r2SCAN meta-GGA predicts that Ba2Sr2Au3 in I213 has a nearest-neighbour Ba–Au distance of 3.20 Å and a nearest-neighbour Sr–Au distance of 3.24 Å.